DFT results

DFT-r2SCAN gives the 12 O atoms (those within 4 Å of the defect) at an O vacancy (charge +2; the missing O was bonded to 1 In, 1 Ga and 2 Zn; nearest metals Ga at 2.2 Å, In at 2.4 Å, Zn at 2.7 Å, Zn at 2.9 Å and Ga at 3.3 Å) in non-crystalline InGaZnO4 formed by cooling at 270 kelvin per picosecond (remark: not checked against measurements; a learned potential made the glass; without the cell's charged background, about 0.2 eV higher per unit of positive charge) an average initial-state O 1s core-level binding energy shift relative to the same atoms in the defect-free structure of 0.29 eV.